Calculated properties

1. Si(111):Br with one Br per top Si, etch step (*Si)3SiBr + Cl(g) → Si-Cl-Si, with the radical bridging the two atoms whose bond has parted (Cl• breaking the Si-Si back bond), surface unit cell of 1.15 nm²: r2SCAN+rVV10 (remark: its electronic state is in doubt) length of the newly formed Si-Cl bond in the product 2.11 angstrom